DFT results

Q: What does mBEEF give for Ca4LaY3Te7S (C2/m) (middle pair)?
A: The mean density of states in a window of roughly ±0.4 eV centred on EF is 0.447 states/eV per atom.

Task: estimate the DFT (PBEsol) result for a (001) surface slab of AuCu2Pd2 (approximately 9 Å in thickness, {110}-oriented in the parent tetragonal frame, platinum in place of the outermost palladium).
Answer: E_vac − EF 5.26 eV